Simulation summary

[r²SCAN ΔSCF on r²SCAN+rVV10 geometries] bare a-InGaZnO4, F atom (bonded to C; F-C 1.35 Å; one of 5 alike) of intact adsorbed hexafluorobutadiene, adsorbed at a surface density of 0.86 × 10¹⁴ per cm² (remark: not checked against measurements; one small patch, and a learned potential made the glass; a bond of the surface opens): ΔBE(F 1s) vs. F bonded to C at 1.31 Å in C4F6(g) = -2.27 eV, initial-state part of the F 1s shift (relative to F bonded to C in gaseous C4F6, 1.31 Å from its heavy neighbour) = -1.08 eV, final-state (screening) part of the F 1s shift (relative to F bonded to C in gaseous C4F6, 1.31 Å from its heavy neighbour) = -1.19 eV
[HSE06 ΔSCF on r²SCAN+rVV10 geometries] CH3-terminated amorphous SiO2 (4.1 Si-CH3 nm⁻²), In atom (in C2H6In; bonded to 2 C, and to O of the surface) of reacted InMe3 (split into C2H6In (on O) and CH3 (on Si)), adsorbed at a surface density of 0.69 × 10¹⁴ per cm² (remark: not checked against measurements; one small patch, and a learned potential made the glass; other products may be lower): In 3d5/2 chemical shift with respect to In bonded to 3 C in trimethylindium (TMI) vapor = 0.09 eV